{"formula": "RaCrSeO6", "sg": "#149", "case": "at p = 6 GPa", "xc": "HSEsol", "calculated band gap [eV]": 0.00}
{"formula": "MnCu5P", "sg": "#123", "xc": "SCAN", "calculated band gap [eV]": 0.00}
{"formula": "RhCuAl4", "sg": "#12", "xc": "BEEF-vdW", "calculated band gap [eV]": 0.00}
{"formula": "Nb6Au7", "sg": "#166", "case": "using the Nb6Ni7 cell parameters", "xc": "r2SCAN+rVV10", "calculated band gap [eV]": 0.00}
{"formula": "Mn7Ni", "sg": "#47", "case": "(001) biaxial strain, ε = +1.5%", "xc": "GGA-PBEsol", "remark": "doubtful", "calculated band gap [eV]": 0.00}
{"formula": "KNaZnCdBiSb", "sg": "#156", "xc": "mTASK", "calculated band gap [eV]": 0.00}
{"formula": "Cs2PtCl4IBr", "sg": "#107", "xc": "GGA-PBEsol", "calculated band gap [eV]": 1.11}
{"formula": "Cu2Al5", "sg": "#139", "case": "(100) biaxial strain, ε = -1.5%", "xc": "WC", "calculated band gap [eV]": 0.00}
{"formula": "Na2Li2MoO4", "sg": "#12", "xc": "HSE06 hybrid DFT", "remark": "doubtful", "calculated band gap [eV]": 1.43}
{"formula": "Sr4CaZn", "sg": "#123", "xc": "r2SCAN-L", "calculated band gap [eV]": 0.00}
{"formula": "RhMnNi2Se8", "sg": "#12", "case": "at p = 4 GPa", "xc": "PBEsol+DMFT", "remark": "not the ground state", "calculated band gap [eV]": 0.00}
{"formula": "Ba4AgGaO6", "sg": "#63", "case": "at p = 20 GPa", "xc": "HSE06 hybrid DFT", "calculated band gap [eV]": 3.13}
{"formula": "Al2Si2O7", "sg": "#11", "xc": "HSE06 hybrid DFT", "calculated band gap [eV]": 6.37}
{"formula": "Na2VS2F", "sg": "#12", "xc": "optPBE-vdW", "calculated band gap [eV]": 0.00}
{"formula": "Sc6Bi2SbS3", "sg": "#12", "case": "using the Sc6Bi2SbSe3 cell parameters", "xc": "HSE03", "calculated band gap [eV]": 0.00}
{"formula": "Rb2TiWN4", "sg": "#82", "case": "+2% biaxial strain parallel to (001), zero out-of-plane strain", "xc": "HSE06 hybrid DFT", "calculated band gap [eV]": 2.60}
{"formula": "CF2OS", "sg": "P21/c", "xc": "rMS-RPBEl", "calculated band gap [eV]": 3.55}
{"formula": "Sn3Ge5Se8", "sg": "#8", "case": "ordered Cm structure with 25% unlike-atom pairs", "xc": "sX-LDA", "calculated band gap [eV]": 0.93}
{"formula": "Co8Ag", "sg": "I4/mmm", "case": "on the lattice of Ir8Ag", "xc": "GGA-PBEsol", "calculated band gap [eV]": 0.00}
{"formula": "Ca2RhZnO6", "sg": "#12", "case": "at p = 5 GPa", "xc": "r2SCAN meta-GGA", "remark": "doubtful: the gap is so narrow that the bands may be crossed or inverted", "calculated band gap [eV]": 0.13}
{"formula": "Ba4Al6O12Te", "sg": "I-43m", "xc": "rMS-RPBEl", "calculated band gap [eV]": 3.46}
{"formula": "SnPbGe4Si10", "sg": "#38", "case": "(010) biaxial strain, ε = -0.75%", "xc": "GW (G0W0@r2SCAN)", "calculated band gap [eV]": 0.84}
{"formula": "InS2", "sg": "#164", "xc": "HSE06 hybrid DFT", "calculated band gap [eV]": 0.00}
{"formula": "C4H9PO4Se", "sg": "#7", "xc": "DD-r2SCANH", "calculated band gap [eV]": 6.94}